Calculated properties

Calculations on CaEuPdPtGe6 (space group Amm2) with PBEsol+U (remark: doubtful: it includes the strain energy of another functional's geometry) yield a ΔE_mix vs. Amm2 Eu2PdPtGe6 and Amm2 Ca2PdPtGe6 of -0.028 meV per atom.